DFT results

When ordered InP0.25Sb0.75 in P3m1, No. 156 is calculated with HSE06 hybrid DFT, the compression modulus is 48 GPa.

When Al1 Li1 O6 Pb1 Sn1 in R3, No. 146 is calculated with r2SCAN meta-GGA, the average electronic part of the relative permittivity is 4.549 and the polarization-averaged long-wavelength refractive index is 2.133.

We ran rSCAN on As4 Be1 Hg1 Sn2 in I-4, No. 82 (remark: doubtful: it includes the strain energy of another functional's geometry) and found that its ΔHf is -0.13 eV/atom.

We ran r2SCAN meta-GGA on YNi3Cu2 in P6/mmm (+0.75% biaxial strain in the (0001) plane) and found that its length of lattice vector a is 4.945 angstrom, its cell parameter along the c axis is 3.904 angstrom, its calculated density is 7.875 g/cm3, its average nearest-neighbor distance ⟨dNN⟩ is 2.491 angstrom, its shortest Ni nearest-neighbour distance is 2.418 angstrom and its maximum distance from Ni to its first-shell neighbors is 2.472 angstrom.